ωB97M-V//ωB97X-D3(BJ) run on gaseous C2H3, name: vinyl radical finished: change in the cation's energy on relaxing from the neutral's geometry = -0.92 eV, change in the anion's energy on relaxing from the neutral's geometry = -0.52 eV
r²SCAN run on amorphous In-Ga oxide (In:Ga = 1:5), O atom (bonded to 4 Ga; 3.84 Å from the defect) at interstitial H (charge +1; as a hydroxyl; nearest metals Ga at 2.4 Å, Ga at 2.5 Å, In at 2.7 Å, Ga at 2.8 Å and Ga at 3.0 Å) (remark: not checked against measurements; a learned potential made the glass; without the cell's charged background, about 0.2 eV higher per unit of positive charge; with the core hole its sign may differ) finished: initial-state O 1s binding-energy shift (relative to its element's mean in the defect-free film) = 0.25 eV, initial-state O 1s binding-energy shift (relative to the same atom without the defect) = 0.14 eV